PBEsol gives Fe2Ni5(001) [No. 15] (slab thickness = 12.7 Å) a specific surface energy of 2.8 J/m².

PBEsol predicts that tin at the indium position (site 1 of 7) in a sheet of In7GaSe5S3 (1/14 substitution) has a substitution energy of 1.2 eV.